First-principles data

Na2Ti2Sb2O in No. 139, -2.4% (001) biaxial strain / DFT (PBEsol) / magnetic moment: 0.0 μB/atom